Computed values

With r2SCAN+rVV10, we obtain for the Mo(110)/wz-Al0.67Sc0.33N(0001)/Mo(110) heterostructure under short-circuit conditions (8 cation planes thick, ordered alloy with zigzag chains of the rarer cation, bcc Mo strained to fit the film, abrupt single-domain model, with 1 N added for each outermost cation at its top interface, polarized toward the top interface) (remark: the same calculation in HSE06 missed its lab check) an electron injection barrier at the electrode from which the polarization points away of 1.12 eV, an electron barrier height for polarization directed toward the interface of 2.06 eV, a hole barrier Φh at the interface with negative bound polarization charge of 2.28 eV and a hole Schottky barrier height with polarization pointing toward the interface of 1.35 eV.